We ran transition-state theory on rev-vdW-DF2//r²SCAN+rVV10 (no better than guessing on published processes) on the initial uptake of RuO4 after the inhibitor acetylacetone (enol) (100 Pa; a full layer wherever it stays) on bare TiN(100) versus amorphous SiO2 with 4.1 OH per nm² (precursor at 10 Pa) (remark: this method missed its lab check on sticking probabilities; first steps on ideal surfaces, not a film's selectivity; one patch of a glass that a learned potential made; the limits are for a further step that takes 1 s or no time; the slab has a lower form; this approach missed its lab check on selectivity; uptake on TiN(100) is rough) and found that its log₁₀ of uptake rate on TiN(100) over SiO2 (lower limit, 150 °C) is 10.3, its log₁₀ of uptake rate on TiN(100) over SiO2 (lower limit, 250 °C) is 8.5, its log₁₀ of uptake rate on TiN(100) over SiO2 (lower limit, 350 °C) is 7.2, its upper bound on log10(r_TiN(100)/r_SiO2) at 150 °C is 24.7, its upper bound on log10(r_TiN(100)/r_SiO2) at 250 °C is 23.1 and its upper bound on log10(r_TiN(100)/r_SiO2) at 350 °C is 19.5.